Within r2SCAN, a free-standing 1.18 nm thick (100) film of Mo3Al (Pm-3n) (9 atomic layers, both faces Al/Mo-terminated, 300 K, current along the more conductive in-plane <100> axis) (remark: not checked against measurements) is found to have a width-normalized ballistic conductance of 12.4 G₀/nm, a specific ballistic conductance G_b/A of 0.815 ×10¹⁵ S/m², a specific ballistic conductance (G/A) divided by its bulk value of 1.42 and a bulk-normalized conductivity (CRTA, same τ as bulk) of 1.34. Within RPBE on rescaled r2SCAN geometries, a freestanding (110) thin film (t = 1.3 nm) of Al3Sc (Pm-3m) (conduction along [001] at 300 K, ordered array of 4.2 fluorine adatoms per nm² on the upper face of 9 atomic layers ending in aluminum on both sides) (remark: not checked against measurements) is found to have a ballistic conductance per width G/W at -0.2 eV relative to the Fermi level of 9.24 G₀/nm, a ballistic conductance per width G/W at -0.1 eV relative to the Fermi level of 10.0 G₀/nm, a ballistic conductance per width G/W at +0.1 eV relative to the Fermi level of 8.41 G₀/nm and a ballistic conductance per width G/W at +0.2 eV relative to the Fermi level of 8.30 G₀/nm. Within r2SCAN, a freestanding (110) thin film (t = 1.48 nm) of OsAl (Pm-3m) (7-layer slab at 300 K, current in the [1-10] direction) (remark: not checked against measurements) is found to have a ballistic conductance per width G/W at -0.2 eV relative to the Fermi level of 19.2 G₀/nm, a ballistic conductance per width G/W at -0.1 eV relative to the Fermi level of 18.4 G₀/nm, a ballistic conductance per width G/W at +0.1 eV relative to the Fermi level of 17.7 G₀/nm and a ballistic conductance per width G/W at +0.2 eV relative to the Fermi level of 16.7 G₀/nm. Within PBEsol + non-self-consistent spin-orbit coupling on rescaled r2SCAN geometries, a free-standing 1.7 nm thick (110) film of AuAl2 (Fm-3m) (8 atomic layers, 300 K, current along [001]) (remark: not checked against measurements) is found to have a width-normalized ballistic conductance of 11.2 G₀/nm, a specific ballistic conductance G_b/A of 0.511 ×10¹⁵ S/m², a specific ballistic conductance (G/A) divided by its bulk value of 0.772 and a bulk-normalized conductivity (CRTA, same τ as bulk) of 0.457. A freestanding (111) thin film (t = 0.68 nm) of Pt (Fm-3m) (3-atomic-layer slab, ordered H adsorption on the top side at a coverage of 7.5 × 10¹⁴ atoms/cm², conduction along [10-1] at 300 K) was studied in RPBE on rescaled PBEsol geometries (remark: not checked against measurements), where its ballistic conductance per width G/W at -0.2 eV relative to the Fermi level equals 12.7 G₀/nm, its ballistic conductance per width G/W at -0.1 eV relative to the Fermi level equals 12.8 G₀/nm, its ballistic conductance per width G/W at +0.1 eV relative to the Fermi level equals 12.4 G₀/nm and its ballistic conductance per width G/W at +0.2 eV relative to the Fermi level equals 10.8 G₀/nm. A freestanding (10-10) thin film (t = 0.51 nm) of Ti (P6_3/mmc) (4 atomic layers, both surfaces Ti-terminated and cleaved 0.85 Å above the next layer, T = 300 K, transport along [1-210]) was studied in PBEsol on rescaled r2SCAN geometries (remark: not checked against measurements; a lower magnetic state may have been missed; functionals differ widely on its moments), where its ballistic conductance per width G/W at -0.2 eV relative to the Fermi level equals 6.71 G₀/nm, its ballistic conductance per width G/W at -0.1 eV relative to the Fermi level equals 7.00 G₀/nm, its ballistic conductance per width G/W at +0.1 eV relative to the Fermi level equals 7.46 G₀/nm and its ballistic conductance per width G/W at +0.2 eV relative to the Fermi level equals 8.68 G₀/nm. A freestanding (11-20) thin film (t = 0.8 nm) of Ni2Al3 (P-3m1) (4-layer slab at 300 K, current in the [1-100] direction) was studied in RPBE on rescaled r2SCAN geometries (remark: not checked against measurements), where its width-normalized ballistic conductance equals 6.95 G₀/nm, its specific ballistic conductance G_b/A equals 0.662 ×10¹⁵ S/m², its specific ballistic conductance (G/A) divided by its bulk value equals 1.13 and its bulk-normalized conductivity (CRTA, same τ as bulk) equals 0.767. A freestanding (10-10) thin film (t = 1.17 nm) of Ru (P6_3/mmc) (10 atomic layers thick, both surfaces Ru-terminated and cut 0.78 Å above the subsurface layer, ordered H overlayer of 8.7 atoms nm⁻² on top, T = 300 K, current in the [0001] direction) was studied in r2SCAN (remark: not checked against measurements; magnetic here, unlike the bulk, perhaps spuriously; functionals differ widely on its moments), where its width-normalized ballistic conductance equals 13.6 G₀/nm, its specific ballistic conductance G_b/A equals 0.898 ×10¹⁵ S/m², its specific ballistic conductance (G/A) divided by its bulk value equals 0.535, its bulk-normalized conductivity (CRTA, same τ as bulk) equals 0.306, its percentage of ballistic conductance from the spin channel that dominates transport equals 51 % and its ballistic conductance relative to the clean film along the same crystal direction equals 0.837. A freestanding (001) thin film (t = 1.17 nm) of TaAs (I4_1md) (asymmetric slab of 8 atomic layers, ordered F adlayer (8.4 atoms/nm²) on the Ta-terminated top surface, 300 K, transport along the lower-conductivity in-plane <100> direction) was studied in RPBE on rescaled r2SCAN geometries (remark: not checked against measurements), where its ballistic conductance per width G/W at -0.2 eV relative to the Fermi level equals 4.75 G₀/nm, its ballistic conductance per width G/W at -0.1 eV relative to the Fermi level equals 3.58 G₀/nm, its ballistic conductance per width G/W at +0.1 eV relative to the Fermi level equals 3.60 G₀/nm and its ballistic conductance per width G/W at +0.2 eV relative to the Fermi level equals 5.20 G₀/nm. A freestanding (100) thin film (t = 0.66 nm) of TaN (Fm-3m) (3-layer slab at 300 K, current in the [011] direction) was studied in PBEsol + non-self-consistent spin-orbit coupling on rescaled r2SCAN geometries (remark: not checked against measurements), where its width-normalized ballistic conductance equals 12.8 G₀/nm, its specific ballistic conductance G_b/A equals 1.51 ×10¹⁵ S/m², its specific ballistic conductance (G/A) divided by its bulk value equals 0.957 and its bulk-normalized conductivity (CRTA, same τ as bulk) equals 0.631. A freestanding (110) thin film (t = 1.17 nm) of Nb (Im-3m) (5-atomic-layer slab, ordered O adsorption on the top side at a coverage of 6.4 × 10¹⁴ atoms/cm², conduction along [001] at 300 K) was studied in r2SCAN (remark: not checked against measurements), where its ballistic conductance per width G/W at -0.2 eV relative to the Fermi level equals 21.0 G₀/nm, its ballistic conductance per width G/W at -0.1 eV relative to the Fermi level equals 20.1 G₀/nm, its ballistic conductance per width G/W at +0.1 eV relative to the Fermi level equals 19.6 G₀/nm and its ballistic conductance per width G/W at +0.2 eV relative to the Fermi level equals 19.8 G₀/nm. Within r2SCAN, a freestanding (11-20) thin film (t = 0.43 nm) of Al3Ir (P6_3/mmc) (2-layer slab at 300 K, current in the [1-100] direction) (remark: not checked against measurements) is found to have a width-normalized ballistic conductance of 2.79 G₀/nm, a specific ballistic conductance G_b/A of 0.506 ×10¹⁵ S/m², a specific ballistic conductance (G/A) divided by its bulk value of 2.16 and a bulk-normalized conductivity (CRTA, same τ as bulk) of 1.52. A freestanding (100) thin film (t = 1.12 nm) of PdSi (Pnma) (slab of 16 atomic planes cleaved to leave Si 0.97 Å above the underlying Pd plane on each face, conduction along [001] at 300 K) was studied in RPBE on rescaled r2SCAN geometries (remark: not checked against measurements), where its ballistic conductance per width G/W at -0.2 eV relative to the Fermi level equals 3.44 G₀/nm, its ballistic conductance per width G/W at -0.1 eV relative to the Fermi level equals 4.37 G₀/nm, its ballistic conductance per width G/W at +0.1 eV relative to the Fermi level equals 6.20 G₀/nm and its ballistic conductance per width G/W at +0.2 eV relative to the Fermi level equals 6.11 G₀/nm. A freestanding (0001) thin film (t = 0.19 nm) of Pd2Si (P-62m) (1 atomic layer, both faces Pd/Si-terminated and cut 1.75 Å above the next Pd/Si layer, T = 300 K, current along [1-100]) was studied in PBEsol on rescaled r2SCAN geometries (remark: not checked against measurements), where its ballistic conductance per width G/W at -0.2 eV relative to the Fermi level equals 2.91 G₀/nm and its ballistic conductance per width G/W at +0.1 eV relative to the Fermi level equals 3.66 G₀/nm. A freestanding (001) thin film (t = 2.95 nm) of NbAs (I4_1md) (asymmetric slab of 20 atomic layers, ordered F adlayer (8.3 atoms/nm²) on the Nb-terminated top surface, 300 K, transport along the lower-conductivity in-plane <100> direction) was studied in r2SCAN (remark: not checked against measurements), where its width-normalized ballistic conductance equals 5.16 G₀/nm, its specific ballistic conductance G_b/A equals 0.136 ×10¹⁵ S/m², its specific ballistic conductance (G/A) divided by its bulk value equals 2.69 and its bulk-normalized conductivity (CRTA, same τ as bulk) equals 1.80. A freestanding (110) thin film (t = 0.84 nm) of ZrSi2 (Cmcm) (14 atomic planes thick, silicon outermost on each side, initially 0.37 Å from the silicon plane beneath, conduction along [1-10] at 300 K) was studied in PBEsol + non-self-consistent spin-orbit coupling on rescaled r2SCAN geometries (remark: not checked against measurements), where its width-normalized ballistic conductance equals 2.81 G₀/nm, its specific ballistic conductance G_b/A equals 0.263 ×10¹⁵ S/m², its specific ballistic conductance (G/A) divided by its bulk value equals 1.09 and its bulk-normalized conductivity (CRTA, same τ as bulk) equals 0.568.